Calculated properties

We ran AM05 on Mg5ZnO6 [C2/m, monoclinic] (+1% (001) biaxial strain) and found that its conduction-band effective mass is 0.31 m_e.
We ran PBEsol+D3(BJ) on GaAl5P3As3 [P3m1, trigonal] (+2% biaxial strain in (0001), no Poisson relaxation) and found that its conduction-band effective mass is 0.34 m_e.
When Zr3Sn3N8 [R-3m] is calculated with DFT (PBEsol), the conduction-band effective mass is 0.52 m_e.
When Pb4S3Se [P2/c, monoclinic] is calculated with DFT (PBE) (remark: doubtful), the conduction-band effective mass is 0.15 m_e.
When VAsO5 [P-1] (+2% biaxial strain in the (001) plane) is calculated with DFT-LDA (remark: doubtful), the conduction-band effective mass is 4.91 m_e.
We ran GFN1-xTB (tight binding) on a 2D form of Mo2SeS3 (uniaxial strain εxx = -0.8%, x ∥ shortest lattice vector) and found that its conduction-band effective mass is 0.55 m_e.
When ScAlAs2 [R3m, rhombohedral] is calculated with DFT (PBE), the conduction-band effective mass is 0.91 m_e.
When YLaSiGeO7 [P1, triclinic] (+3.6% biaxial strain in (010), no Poisson relaxation) is calculated with DFT (PBEsol), the conduction-band effective mass is 0.50 m_e.
We ran DFT (PBEsol) on InGa2P3 [P3m1, trigonal] (+1.5% (0001) biaxial strain) and found that its conduction-band effective mass is 0.08 m_e.
When RbLiBa2Cl6 [P4/mmm, tetragonal] (P = 3 GPa) is calculated with DFT (PBE), the conduction-band effective mass is 0.60 m_e.
We ran DFT-LDA on Y2TaNbO8 [C2, monoclinic] (-1.5% (100) biaxial strain) (remark: doubtful) and found that its conduction-band effective mass is 1.96 m_e.
When cotunnite-type SnCl2 [Pnma, orthorhombic] (+1.5% (100) biaxial strain) is calculated with GLLB-SC (remark: doubtful), the conduction-band effective mass is 1.13 m_e.